DFT results

Q: What does r²SCAN give for Ti3Nb2Mo3 (Immm)?
A: The shear modulus of elasticity is 37.3 GPa, the E-modulus is 104 GPa, the ν is 0.40, the crystallographic density Dx is 7.79 g/cm3, the bulk modulus under hydrostatic loading is 166 GPa and the Ranganathan–Ostoja-Starzewski anisotropy index is 2.5.

Task: estimate the r2SCAN+rVV10 result for yellow thallium monoiodide.
Answer: shear modulus of elasticity 8.5 GPa, E-modulus 22.1 GPa, ν 0.31, crystallographic density Dx 7.20 g/cm3, bulk modulus under hydrostatic loading 18.9 GPa and Ranganathan–Ostoja-Starzewski anisotropy index 2.9
Experimentally, it has a density of 7.1 g/cm³ (298 K) and a bulk modulus of 17.1 GPa.

Task: estimate the r²SCAN result for TiMn4Al3 (P4/mmm).
Answer: shear modulus of elasticity 38.3 GPa, E-modulus 101 GPa, ν 0.32, crystallographic density Dx 5.10 g/cm3, bulk modulus under hydrostatic loading 90.9 GPa and Ranganathan–Ostoja-Starzewski anisotropy index 63

Q: What does r²SCAN give for ScHf5N4 (C2/m)?
A: The shear modulus of elasticity is 119 GPa, the E-modulus is 298 GPa, the ν is 0.25, the crystallographic density Dx is 11.9 g/cm3, the bulk modulus under hydrostatic loading is 201 GPa and the Ranganathan–Ostoja-Starzewski anisotropy index is 0.24.

Q: What does r2SCAN+rVV10 give for C5H6N2S (C2/c)?
A: The shear modulus of elasticity is 6.7 GPa, the E-modulus is 17.4 GPa, the ν is 0.29, the crystallographic density Dx is 1.50 g/cm3, the bulk modulus under hydrostatic loading is 13.0 GPa and the Ranganathan–Ostoja-Starzewski anisotropy index is 4.1.

Task: estimate the r²SCAN result for RuZn6 (Fm-3m).
Answer: shear modulus of elasticity 54.9 GPa, E-modulus 143 GPa, ν 0.30, crystallographic density Dx 7.86 g/cm3, bulk modulus under hydrostatic loading 121 GPa and Ranganathan–Ostoja-Starzewski anisotropy index 1.3

Q: What does r²SCAN give for IrF3 (Fd-3m)?
A: The shear modulus of elasticity is 24.7 GPa, the E-modulus is 61.2 GPa, the ν is 0.24, the crystallographic density Dx is 6.05 g/cm3, the bulk modulus under hydrostatic loading is 39.0 GPa and the Ranganathan–Ostoja-Starzewski anisotropy index is 0.07.

Q: What does r²SCAN give for YAgOSe (P4/nmm)?
A: The shear modulus of elasticity is 38.3 GPa, the E-modulus is 99.7 GPa, the ν is 0.30, the crystallographic density Dx is 6.62 g/cm3, the bulk modulus under hydrostatic loading is 81.8 GPa and the Ranganathan–Ostoja-Starzewski anisotropy index is 0.70.

Task: estimate the r2SCAN+U result for CrSbO5 (C2/c).
Answer: shear modulus of elasticity 33.0 GPa, E-modulus 85.2 GPa, ν 0.29, crystallographic density Dx 4.35 g/cm3, bulk modulus under hydrostatic loading 62.7 GPa and Ranganathan–Ostoja-Starzewski anisotropy index 4.5

Task: estimate the r²SCAN result for Ti6IrBi (Pm-3).
Answer: shear modulus of elasticity 53.8 GPa, E-modulus 143 GPa, ν 0.33, crystallographic density Dx 8.44 g/cm3, bulk modulus under hydrostatic loading 139 GPa and Ranganathan–Ostoja-Starzewski anisotropy index 0.33

Q: What does r2SCAN+rVV10 give for C12H14N4 (P-1)?
A: The shear modulus of elasticity is 10.3 GPa, the E-modulus is 26.4 GPa, the ν is 0.28, the crystallographic density Dx is 1.51 g/cm3, the bulk modulus under hydrostatic loading is 16.6 GPa and the Ranganathan–Ostoja-Starzewski anisotropy index is 6.4.

Task: estimate the r2SCAN+U result for FeAlO(PO4) (P2_1/c).
Answer: shear modulus of elasticity 40.1 GPa, E-modulus 105 GPa, ν 0.31, crystallographic density Dx 3.14 g/cm3, bulk modulus under hydrostatic loading 90.1 GPa and Ranganathan–Ostoja-Starzewski anisotropy index 0.43
In experiments on FeAlO(PO4) (monoclinic), the density is 3.14 g/cm³ (calculated from X-ray cell).

Q: What does r²SCAN give for BaAuSi3 (I4mm)?
A: The shear modulus of elasticity is 54.1 GPa, the E-modulus is 133 GPa, the ν is 0.23, the crystallographic density Dx is 6.74 g/cm3, the bulk modulus under hydrostatic loading is 80.3 GPa and the Ranganathan–Ostoja-Starzewski anisotropy index is 0.14.

Task: estimate the r²SCAN result for Y3Ir2Si4 (C2/m).
Answer: shear modulus of elasticity 51.1 GPa, E-modulus 134 GPa, ν 0.31, crystallographic density Dx 7.17 g/cm3, bulk modulus under hydrostatic loading 110 GPa and Ranganathan–Ostoja-Starzewski anisotropy index 0.68

Q: What does r2SCAN+rVV10 give for SrCa2GaN (P4/mmm)?
A: The shear modulus of elasticity is 35.5 GPa, the E-modulus is 86.4 GPa, the ν is 0.22, the crystallographic density Dx is 3.42 g/cm3, the bulk modulus under hydrostatic loading is 50.4 GPa and the Ranganathan–Ostoja-Starzewski anisotropy index is 0.09.

Task: estimate the r²SCAN result for TiTaC2 (P4/mmm).
Answer: shear modulus of elasticity 229 GPa, E-modulus 549 GPa, ν 0.20, crystallographic density Dx 9.85 g/cm3, bulk modulus under hydrostatic loading 305 GPa and Ranganathan–Ostoja-Starzewski anisotropy index 0.07

Q: What does r²SCAN give for ScZr4TiSi4 (P4/m)?
A: The shear modulus of elasticity is 94.2 GPa, the E-modulus is 228 GPa, the ν is 0.21, the crystallographic density Dx is 5.18 g/cm3, the bulk modulus under hydrostatic loading is 131 GPa and the Ranganathan–Ostoja-Starzewski anisotropy index is 0.23.

Q: What does r²SCAN give for BaCaPd2Ga2 (P-3m1)?
A: The shear modulus of elasticity is 13.6 GPa, the E-modulus is 37.8 GPa, the ν is 0.39, the crystallographic density Dx is 6.17 g/cm3, the bulk modulus under hydrostatic loading is 52.3 GPa and the Ranganathan–Ostoja-Starzewski anisotropy index is 0.49.

Task: estimate the r²SCAN result for LaPd2Si2 (I4/mmm).
Answer: shear modulus of elasticity 58.6 GPa, E-modulus 153 GPa, ν 0.30, crystallographic density Dx 7.41 g/cm3, bulk modulus under hydrostatic loading 128 GPa and Ranganathan–Ostoja-Starzewski anisotropy index 0.23

Q: What does r2SCAN+rVV10 give for Cs3OCl (Pnma)?
A: The shear modulus of elasticity is 7.8 GPa, the E-modulus is 20.6 GPa, the ν is 0.32, the crystallographic density Dx is 4.50 g/cm3, the bulk modulus under hydrostatic loading is 19.2 GPa and the Ranganathan–Ostoja-Starzewski anisotropy index is 0.57.

Q: What does r²SCAN give for Ca3PtAl3 (C2/m)?
A: The shear modulus of elasticity is 24.0 GPa, the E-modulus is 61.7 GPa, the ν is 0.29, the crystallographic density Dx is 3.79 g/cm3, the bulk modulus under hydrostatic loading is 46.0 GPa and the Ranganathan–Ostoja-Starzewski anisotropy index is 1.4.

Task: estimate the r²SCAN result for Ti5VC6 (C2/m).
Answer: shear modulus of elasticity 203 GPa, E-modulus 488 GPa, ν 0.20, crystallographic density Dx 5.07 g/cm3, bulk modulus under hydrostatic loading 273 GPa and Ranganathan–Ostoja-Starzewski anisotropy index 0.00

Q: What does r²SCAN give for Ti2TaGe6 (C222)?
A: The shear modulus of elasticity is 111 GPa, the E-modulus is 262 GPa, the ν is 0.19, the crystallographic density Dx is 8.31 g/cm3, the bulk modulus under hydrostatic loading is 138 GPa and the Ranganathan–Ostoja-Starzewski anisotropy index is 0.13.

Task: estimate the r²SCAN result for Y3Cu2Ga4 (C2/m).
Answer: shear modulus of elasticity 56.4 GPa, E-modulus 138 GPa, ν 0.23, crystallographic density Dx 6.36 g/cm3, bulk modulus under hydrostatic loading 81.0 GPa and Ranganathan–Ostoja-Starzewski anisotropy index 0.48

Task: estimate the r²SCAN result for Ca2ScPd3 (P4/mmm).
Answer: shear modulus of elasticity 27.9 GPa, E-modulus 74.0 GPa, ν 0.33, crystallographic density Dx 6.06 g/cm3, bulk modulus under hydrostatic loading 72.1 GPa and Ranganathan–Ostoja-Starzewski anisotropy index 0.06

Task: estimate the r²SCAN result for La3Sc2S7 (Cm).
Answer: shear modulus of elasticity 36.6 GPa, E-modulus 94.9 GPa, ν 0.30, crystallographic density Dx 4.32 g/cm3, bulk modulus under hydrostatic loading 76.9 GPa and Ranganathan–Ostoja-Starzewski anisotropy index 0.57

Q: What does r²SCAN give for Ba5Si3F (I4/mcm)?
A: The shear modulus of elasticity is 17.6 GPa, the E-modulus is 44.3 GPa, the ν is 0.26, the crystallographic density Dx is 4.41 g/cm3, the bulk modulus under hydrostatic loading is 30.4 GPa and the Ranganathan–Ostoja-Starzewski anisotropy index is 0.20.

Q: What does r²SCAN give for CaLaMg2Co (P4/mmm)?
A: The shear modulus of elasticity is 23.5 GPa, the E-modulus is 57.8 GPa, the ν is 0.23, the crystallographic density Dx is 3.49 g/cm3, the bulk modulus under hydrostatic loading is 35.1 GPa and the Ranganathan–Ostoja-Starzewski anisotropy index is 0.97.

Q: What does r2SCAN+rVV10 give for Rb3La3PaSe8 (R-3m)?
A: The shear modulus of elasticity is 18.5 GPa, the E-modulus is 46.4 GPa, the ν is 0.25, the crystallographic density Dx is 4.81 g/cm3, the bulk modulus under hydrostatic loading is 30.6 GPa and the Ranganathan–Ostoja-Starzewski anisotropy index is 0.69.

Q: What does r²SCAN give for Y2CoAgC (P4/mmm)?
A: The shear modulus of elasticity is 56.5 GPa, the E-modulus is 144 GPa, the ν is 0.27, the crystallographic density Dx is 6.46 g/cm3, the bulk modulus under hydrostatic loading is 104 GPa and the Ranganathan–Ostoja-Starzewski anisotropy index is 1.1.

Task: estimate the r²SCAN result for Sc2Mg2CuAgAu2 (P-4m2).
Answer: shear modulus of elasticity 37.9 GPa, E-modulus 101 GPa, ν 0.33, crystallographic density Dx 8.18 g/cm3, bulk modulus under hydrostatic loading 96.0 GPa and Ranganathan–Ostoja-Starzewski anisotropy index 1.0

Task: estimate the r2SCAN+rVV10 result for C11H12OS2 (P-1).
Answer: shear modulus of elasticity 4.6 GPa, E-modulus 12.2 GPa, ν 0.32, crystallographic density Dx 1.41 g/cm3, bulk modulus under hydrostatic loading 10.4 GPa and Ranganathan–Ostoja-Starzewski anisotropy index 3.9